{"compound": "pristine (110) surface of rutile SnO2", "system": "ordered monolayer of the alcohol C8H18O (R-OH → RO* + H*, R = octyl, H* on a surface anion), 4.66 molecules/nm², 2 per cell", "method": "BEEF-vdW on rev-vdW-DF2 geometries", "remark": "this kind of calculation missed its lab check; sensitive to the slab's thickness; such changes were mostly too negative; protons moved, so the layer isn't quite the equation's product", "coating-induced vacuum level shift without band bending [eV]": -1.96}
{"compound": "(-111) face of bare monoclinic ZrO2", "system": "ordered monolayer of the thiol C6H5F9S (R-SH → RS* + H*, R = 1H,1H,2H,2H-perfluorohexyl, H* on a surface anion), 3.38 molecules/nm², 3 per cell", "method": "r²SCAN+rVV10 on rev-vdW-DF2 geometries", "remark": "this kind of calculation missed its lab check; such changes were mostly too negative; protons moved, so the layer isn't quite the equation's product", "coating-induced vacuum level shift without band bending [eV]": 0.19}
{"compound": "bare Ni(111)", "system": "ordered monolayer of the carboxylic acid C7HF5O2 (R-COOH → RCOO* + ½ H2, R = pentafluorophenyl), 2.75 molecules per nm², 1 per cell", "method": "BEEF-vdW on rev-vdW-DF2 geometries", "remark": "this kind of calculation missed its lab check; such changes were mostly too negative", "change in work function after coating (Δφ) [eV]": 0.35}
{"compound": "bare tetragonal SrTiO3(001), TiO2-ended", "system": "ordered monolayer of C6H6O (R-OH → RO* + H*, R = phenyl, H* on a surface anion), 2.2 molecules per nm², 2 per cell", "method": "optB88-vdW on rev-vdW-DF2 geometries", "remark": "this kind of calculation missed its lab check; such changes were mostly too negative", "coating-induced vacuum level shift without band bending [eV]": 0.10}
{"compound": "(100) face of bare copper", "system": "ordered monolayer of the sulfonic acid C12H26O3S (R-SO3H → RSO3* + ½ H2, R = dodecyl), 5.26 molecules/nm², 2 per cell", "method": "optB88-vdW on rev-vdW-DF2 geometries", "remark": "this kind of calculation missed its lab check; such changes were mostly too negative; noisy by about 0.05 eV", "change in work function after coating (Δφ) [eV]": -0.55}